According to r2SCAN meta-GGA, hexagonal cobalt monohydride [No. 186] has a net moment of 0.81 μB per atom. At the r2SCAN+rVV10 level, PaOF3 [Cmmm] shows a net moment of 0.00 μB per atom. According to rev-vdW-DF2, rhombohedral RbHSO3 [No. 160] has a net moment of 0.00 μB per atom. According to r2SCAN+U, trigonal Fe4BaRaO8 [No. 162] has a net moment of 0.00 μB per atom. According to r2SCAN+U, tetragonal FeMn2Ni2F10 [No. 136] has a net moment of 0.00 μB per atom. At the r2SCAN meta-GGA level, rhombohedral ZnNi2ZrSb2 [No. 160] shows a net moment of 0.00 μB per atom. According to r2SCAN+rVV10, tetragonal Ag3Tl2KS3 [No. 129] has a net moment of 0.00 μB per atom. According to DFT (PBE), Cs2NaInF6 [Fm-3m] has a net moment of 0.00 μB per atom. At the r2SCAN meta-GGA level, Na3LaI6 [R3] shows a net moment of 0.00 μB per atom. According to r2SCAN+rVV10, tetragonal GaBaKTe5 [No. 140] has a net moment of 0.00 μB per atom. According to r2SCAN meta-GGA, TcO(SeO3)·H2O [P21] has a net moment of 0.00 μB per atom. At the r2SCAN+rVV10 level, tetragonal Tl4TeO5 [No. 76] shows a net moment of 0.00 μB per atom. According to r2SCAN meta-GGA, trigonal Cu7Na2S6 [No. 156] has a net moment of 0.00 μB per atom. According to r2SCAN+rVV10, rhombohedral Sc7NiI12 [No. 148] (remark: the magnetic order is undecided) has a net moment of 0.00 μB per atom. At the DFT (PBE) level, orthorhombic LuCsSI2 [No. 62] shows a net moment of 0.00 μB per atom. At the r2SCAN+U level, tetragonal Cr2Ba2RbF11 [No. 139] shows a net moment of 0.00 μB per atom. According to r2SCAN meta-GGA, hexagonal WTa5C4 [No. 194] has a net moment of 0.00 μB per atom. According to DFT (PBE), orthorhombic MnCa2O3Br [No. 63] has a net moment of 0.00 μB per atom. At the r2SCAN meta-GGA level, K3Ba3Bi2Sb [Imm2] shows a net moment of 0.00 μB per atom. According to DFT (PBE), rhombohedral chromia [No. 167] has a net moment of 0.00 μB per atom. At the DFT (PBE) level, orthorhombic Li6Sb [No. 71] shows a net moment of 0.00 μB per atom. At the r2SCAN+U level, rhombohedral CrAlSc2O6 [No. 146] shows a net moment of 0.00 μB per atom. According to r2SCAN meta-GGA, hexagonal ZnCu2Th2Ge [No. 187] has a net moment of 0.00 μB per atom. At the r2SCAN+rVV10 level, CuInP2Se6 [P31c] shows a net moment of 0.00 μB per atom.